DFT results

We ran PBEsol on Zn diffusion along the (10-11)[1-210] symmetric tilt grain boundary in hcp Ru (remark: the same calculation in r2SCAN missed its lab check) and found that its segregation energy from the energetically most favorable site in bulk ruthenium (negative if exothermic) is -0.57 eV.